aluminum zirconium hafnium oxide glass (Al0.48Zr0.35Hf0.17O1.76); r²SCAN (remark: a learned potential made the glass); static relative permittivity 15.9
amorphous Si55Ca18Mg18Al9 oxynitride with 15% N; r²SCAN (remark: a learned potential made the glass); static relative permittivity 7.76
SiCaBON glass (30.6 at.% Si, 10.5 at.% Ca, 2.6 at.% B, 18 at.% O and 38.3 at.% N); r²SCAN (remark: a learned potential made the glass); static relative permittivity 9.40
zirconium lanthanum oxide glass (Zr0.58La0.42O1.79); r²SCAN (remark: a learned potential made the glass); static relative permittivity 24.4
tin aluminum zirconium indium oxide glass (Sn0.4Al0.24Zr0.23In0.13O1.815); r²SCAN (remark: a learned potential made the glass); static relative permittivity 14.9
S-Sb-Se glass (14 at.% Sb and 10 at.% Se, balance S); r²SCAN (remark: a learned potential made the glass); static relative permittivity 8.30
LaZrON glass (39.2 at.% La, 4.4 at.% Zr, 34.4 at.% O and 22 at.% N); r²SCAN (remark: a learned potential made the glass); static relative permittivity 27.2
lanthanum silicon oxide glass (La0.53Si0.47O1.735); r²SCAN (remark: a learned potential made the glass); static relative permittivity 14.9
silicon yttrium oxide glass (Si0.64Y0.36O1.82); r²SCAN (remark: a learned potential made the glass); static relative permittivity 8.00
silicon lanthanum phosphorus calcium oxide glass (Si0.54La0.21P0.14Ca0.11O1.855); r²SCAN (remark: a learned potential made the glass); static relative permittivity 8.36
indium zinc aluminum oxide glass (In0.6Zn0.32Al0.08O1.34); r²SCAN (remark: a learned potential made the glass); static relative permittivity 14.4
Sn-Zr-Zn-O glass (cation ratio Sn:Zr:Zn = 80:14:6); r²SCAN (remark: a learned potential made the glass); static relative permittivity 14.9
(In0.6Al0.4)2O3 glass; r²SCAN (remark: a learned potential made the glass); static relative permittivity 12.6
silicon tantalum zirconium oxide glass (Si0.44Ta0.32Zr0.24O2.16); r²SCAN (remark: a learned potential made the glass); static relative permittivity 9.90
amorphous Al40Hf36Si24 oxynitride with 48% N; r²SCAN (remark: a learned potential made the glass); static relative permittivity 13.9
hafnium silicon aluminum magnesium oxide glass (Hf0.54Si0.24Al0.11Mg0.11O1.835); r²SCAN (remark: a learned potential made the glass); static relative permittivity 12.3